DFT results

At the r²SCAN level, wz-Al₀.₆₇Sc₀.₃₃N with a cation-site Gd concentration of 12.5% (stress-free, one quasi-random Al26Sc16Gd6N48 cell) shows an ε⊥^S (static, E ⊥ c) of 10.63 and an ε∥(0) for E ∥ c at fixed strain of 14.90.

According to DFT-LDA, Al,Ge-codoped m-ZrO₂ (P21/c), 12.5% Al and 6.25% Ge per cation site, compensating V_O on 3.12% of O sites (stress-free, one quasi-random Zr26Al4Ge2O62 cell) (remark: not checked against measurements) has a smallest pseudocubic lattice constant of 5.048 Å, an intermediate-length cell edge in the pseudocubic setting of 5.087 Å and a longest pseudocubic lattice constant of 5.227 Å.

At the optB88-vdW//rev-vdW-DF2 level, CNH* dissociation into NH* and C* on the Al-terminated Al₃Ta(110) surface (remark: not checked against measurements) shows a reaction energy with each species adsorbed separately of -0.76 eV.

According to GGA-PBEsol, rutile TiO₂ with 1 Ti replaced by Sn in a supercell of 8 formula units ((110) film at -2% biaxial strain, space group C2/m, the ideal rutile cell's axes a ≤ b) (remark: the same calculation in r2SCAN+rVV10 missed its lab check; r2SCAN+rVV10 missed a lab check of how strain shifts anatase's soft mode; undoped rutile TiO2 comes out much too soft) has a soft phonon frequency for polarization along a of 87 1/cm, an ω_soft (E ∥ b) of 87 1/cm, a soft-mode frequency (E ∥ c) of 175 1/cm, a soft-mode dielectric strength normalised to the sum over all polar phonons (E ∥ a) of 0.15, a soft-mode share of the b-axis lattice permittivity of 0.15 and a relative contribution of the soft mode to the lattice dielectric constant along c of 0.12.

According to rev-vdW-DF2, the reaction SiN(CH3)2* → N(CH3)2* + Si* on Si-terminated tetragonal MoSi2(112) (remark: this method missed its lab check; no saddle, as the path falls straight to the products; the top lies below the separated reactants or products) has a proposed-path barrier height above the adsorbed initial state of -0.06 eV.

According to r²SCAN, intact Al–O bond near the amorphous Al₂O₃/amorphous InGaZn₄O₇ interface (2.9 Å into the amorphous Al2O3 from interface 1, total charge 0, reaction: Al-O + H2 → Al-H + H-O) (remark: one path at one site in one model; not checked against measurements) has a back-reaction barrier, Eb,rev of 0.13 eV.

According to PBEsol + Landauer transport, bcc Mo bicrystal containing interstitial O at an asymmetric Σ75 boundary, (3 4̄ 0)∥(2 1̄1 10), misoriented by 52.2° (site ranked 58 of 142 from the most stable by a learned potential, 0.67 solute atoms per nm²) (remark: the same calculation in r2SCAN missed its lab check on pure metals' clean boundaries; it moved off that site as it relaxed) has an excess specific resistance relative to the clean boundary of 0.019 fΩ m², a specific resistance of 0.925 fΩ m², an average electron reflection coefficient, incident from the (3 4̄ 0) grain of 53.3 %, an average electron reflection coefficient, incident from the (2 1̄1 10) grain of 52.6 % and a ballistic Landauer conductance per unit area of 0.5723 ×10¹⁵ S/m².

At the rev-vdW-DF2//r2SCAN+rVV10 level, the reaction Ru(PhEt)(Et-chd) → Ru(PhEt)* + Et-chd* (Ru(PhEt)(Et-chd) = (1-ethyl-1,4-cyclohexadiene)(ethylbenzene)ruthenium) at a full inhibitor layer of trimethoxy(propyl)silane (bound by Si(nPr)(OMe)3 → SiC6H15O3* + ½ H2; 1.9 per nm²) on pristine Ru(0001) (1.57 nm² cell) (remark: not checked against measurements; a higher saddle may lie on the way; from a constrained structure, not a true saddle; the inhibitors move aside, over an unknown barrier) shows an apparent barrier (transition state vs. separated reactants) of 2.32 eV, an Ea from the adsorbed state of 3.05 eV and an inhibitor-induced shift in transition-state energy (inhibited minus uninhibited surface, each at its best site) of 3.98 eV.